DFT results

According to DFT (r2SCAN), monoclinic BiC₂InZr₃ in P2/m, No. 10 has a net moment of 0.0 μB per atom. According to DFT (r2SCAN), rhombohedral C₂Cd₄V₃ in R3̄m, No. 166 has a net moment of 0.0 μB per atom. At the DFT (r2SCAN) level, monoclinic Cs₁₈O₁₇Ti₄ in P2₁/c, No. 14 shows a net moment of 0.0 μB per atom. At the hybrid DFT (HSE06) level, monoclinic Ba₂Ge₃O₁₀Si in C2/m, No. 12 shows a net moment of 0.0 μB per atom. According to DFT (r2SCAN), orthorhombic Ge₄SbTeZr₃ in Amm2, No. 38 has a net moment of 0.0 μB per atom. At the DFT (r2SCAN) level, tetragonal Al₇Ti₃ in P4̄m2, No. 115 shows a net moment of 0.0 μB per atom. According to r²SCAN+rVV10, monoclinic Al₄Cr₅Se₁₂ in P2/m, No. 10 (remark: the magnetic order is undecided) has a net moment of 0.9 μB per atom. At the r²SCAN+rVV10 level, trigonal Cd₁₉Se₄Te₁₅ in P3, No. 143 shows a net moment of 0.0 μB per atom. At the DFT (r2SCAN) level, tetragonal CaN₂Ti in P4/nmm, No. 129 shows a net moment of 0.0 μB per atom. According to DFT (r2SCAN), Pd13Be11Ga2 in Cmmm has a net moment of 0.0 μB per atom. At the DFT (r2SCAN) level, Hf6OsTe2 in P-62m shows a net moment of 0.0 μB per atom. According to DFT (r2SCAN), tetragonal CuF₆LiSe₂Sr₄ in P4̄m2, No. 115 has a net moment of 0.0 μB per atom. According to r²SCAN+rVV10, chalcopyrite silver indium disulfide has a net moment of 0.0 μB per atom. According to DFT (r2SCAN), monoclinic MoNb₂O₈ in Cm, No. 8 has a net moment of 0.0 μB per atom. At the DFT (r2SCAN) level, rhombohedral Ag₃Pt₄V in R3̄m, No. 166 shows a net moment of 0.0 μB per atom. According to DFT (r2SCAN), trigonal AgAlZn in P3̄m1, No. 164 has a net moment of 0.0 μB per atom. At the r²SCAN+rVV10 level, Rb2SrTaO3N in Pc shows a net moment of 0.0 μB per atom. At the DFT (r2SCAN) level, cubic BaNi₇Sn₁₂ in Im3̄, No. 204 shows a net moment of 0.0 μB per atom. At the DFT (r2SCAN) level, tetragonal BaNb₂O₃ in I4/mmm, No. 139 shows a net moment of 0.0 μB per atom. At the r²SCAN+rVV10 level, orthorhombic BeCs₂I₄ in Pnma, No. 62 shows a net moment of 0.0 μB per atom. At the HSE06+D3 level, tetragonal GeSi₉ in I4̄, No. 82 shows a net moment of 0.0 μB per atom. At the r²SCAN+rVV10 level, Rh2Cu2Zn2Ge in I4/mmm shows a net moment of 0.0 μB per atom. At the DFT (r2SCAN) level, rhombohedral C₂HfTi₂ in R3̄m, No. 166 shows a net moment of 0.0 μB per atom. At the r²SCAN+U level, orthorhombic O₂₄PdTi₁₁ in C222, No. 21 shows a net moment of 0.0 μB per atom.